DFT results

Sc3Al2N5 (space group C2/m), -0.75% uniaxial strain along [100] by PET-OMAD-S (machine-learned potential) => energy relative to the unstrained structure 0.746 meV/atom, stress along the uniaxial loading direction (positive for tension) -3.167 GPa
SnSi$_{3}$C$_{4}$ (space group P3m1), +2.25% biaxial strain in the (0001) plane by GW (G₀W₀@PBEsol) => calculated band gap E$_{g}$ 1.98 eV
Zr2NbWC4 (space group C2/m), +1.2% uniaxial strain along [100] by r²SCAN => lattice parameter a 10.85 Å, b-axis lattice constant 3.200 Å, lattice constant c 5.547 Å, mass density 8.882 g/cm³, mean NN distance 2.246 Å, minimum distance from Zr to its nearest neighbors 2.317 Å
Ti$_{3}$NbO$_{8}$ (space group C2/m), -1.2% biaxial strain in the (100) plane by r²SCAN => calculated band gap E$_{g}$ 0.00 eV